Simulation summary

MnPd2Sn (110) (space group Fm-3m), film thickness 4.5 Å by PET-OMat-S (machine-learned potential) -> surface formation energy 0.95 J m-2
Sc2InN3 (space group Cmcm), (001) surface, 4.5 Å film by r²SCAN+D3(BJ)-ATM -> surface formation energy 1.32 J m-2
Sn2Se3 (0001) (space group R-3c), film thickness 13.0 Å by r²SCAN+D3(BJ) (remark: doubtful: it includes the strain energy of another functional's geometry) -> surface formation energy 0.16 J m-2
IrPt (100) (space group P4/nmm), film thickness 6.8 Å by vdW-DF (remark: doubtful: it includes the strain energy of another functional's geometry) -> surface formation energy 2.32 J m-2
rhombohedral Ni3Se2 (space group R32), (10-10) surface, 8.6 Å film by DFT-LDA (remark: doubtful: it includes the strain energy of another functional's geometry) -> surface formation energy 1.21 J m-2
LaPd2Ga (11-20) (space group R-3m), film thickness 4.4 Å by TM (remark: doubtful: it includes the strain energy of another functional's geometry) -> surface formation energy 1.36 J m-2
SrIrNiSb2 (100) (space group P4/nmm), film thickness 9.1 Å by GGA-PBEsol -> surface formation energy 0.87 J m-2
ordered In0.5Al0.5Sb (100) (space group P-4m2), film thickness 20.2 Å by r²SCAN -> surface formation energy 0.53 J m-2
BaSrPtGe (11-20) (space group R3m), film thickness 11.0 Å by mBEEF (remark: doubtful: it includes the strain energy of another functional's geometry) -> surface formation energy 0.57 J m-2
Mg5La2Y (110) (space group I4/mmm), film thickness 12.9 Å by HSE (remark: doubtful: it includes the strain energy of another functional's geometry) -> surface formation energy 0.86 J m-2
YCo4Sn6 (001) (space group I-42m), film thickness 13.9 Å by MACE-MPA-0 (machine-learned potential) -> surface formation energy 1.01 J m-2
Li2NiO2 (0001) (space group P-3m1), film thickness 4.9 Å by WC (remark: doubtful: it includes the strain energy of another functional's geometry) -> surface formation energy 0.39 J m-2
Co4Pt (space group I4/m), (110) surface, 12.0 Å film by HSE (remark: doubtful: it includes the strain energy of another functional's geometry) -> surface formation energy 1.90 J m-2
Ca3Ag2Ge4 (space group C2/m), (010) surface, 8.7 Å film by MACE-MPA-0 (machine-learned potential) -> surface formation energy 0.76 J m-2
Ba2CdBi2 (100) (space group Cmc2_1), film thickness 7.5 Å by r²SCAN -> surface formation energy 0.64 J m-2
VAu3 (0001) (space group P6_3/mmc), film thickness 9.2 Å by MACE-MPA-0 (machine-learned potential) (remark: not the ground state) -> surface formation energy 0.88 J m-2
MgPd3Au3 (0001) (space group P6_3/m), film thickness 9.3 Å by GGA-PBEsol -> surface formation energy 1.21 J m-2
Co4PdAl5 (110) (space group P4/mmm), film thickness 7.9 Å by MACE-MPA-0 (machine-learned potential) -> surface formation energy 1.83 J m-2
9R Li (space group R-3m), (0001) surface, 22.3 Å film by r²SCAN+D4 (remark: doubtful: it includes the strain energy of another functional's geometry) -> surface formation energy 0.55 J m-2
Ti6CuGa2 (10-10) (space group P-62m), film thickness 18.8 Å by GGA-PBEsol -> surface formation energy 2.22 J m-2
SrNiAgGe (100) (space group P4/nmm), film thickness 4.0 Å by vdW-DF3-opt2 (remark: doubtful: it includes the strain energy of another functional's geometry) -> surface formation energy 0.96 J m-2
W4Mo3 (110) (space group C2/m), film thickness 4.3 Å by HSEsol (remark: doubtful: it includes the strain energy of another functional's geometry) -> surface formation energy 3.84 J m-2
Ti2WAl (110) (space group P4/mmm), film thickness 11.4 Å by optB88-vdW (remark: doubtful: it includes the strain energy of another functional's geometry) -> surface formation energy 2.32 J m-2
CsLi2Sb (100) (space group Pmmn), film thickness 9.5 Å by DFT-LDA (remark: doubtful: it includes the strain energy of another functional's geometry) -> surface formation energy 0.54 J m-2
Cd3O2Cl2 (space group P21/c), (001) surface, 14.9 Å film by DFT-LDA (remark: doubtful: it includes the strain energy of another functional's geometry) -> surface formation energy 0.85 J m-2
Sc3GeS2 (11-20) (space group P-3m1), film thickness 3.7 Å by GGA-PBEsol -> surface formation energy 1.22 J m-2
YZrZn2 (110) (space group Fm-3m), film thickness 7.2 Å by HSE (remark: doubtful: it includes the strain energy of another functional's geometry) -> surface formation energy 1.38 J m-2
SrIr2Ge2 (100) (space group I4/mmm), film thickness 8.4 Å by PET-OMAD-S (machine-learned potential) -> surface formation energy 1.45 J m-2
TiNbSi4 (001) (space group C2/m), film thickness 21.5 Å by MACE-MPA-0 (machine-learned potential) -> surface formation energy 1.90 J m-2
RaAg2SiSe4 (space group I222), (001) surface, 12.5 Å film by r²SCAN -> surface formation energy 0.31 J m-2
C14 Laves phase KAg2 (10-10), film thickness 9.9 Å by GGA-PBEsol -> surface formation energy 0.36 J m-2
IrBiSb (100) (space group P2_1/c), film thickness 18.3 Å by r²SCAN -> surface formation energy 0.90 J m-2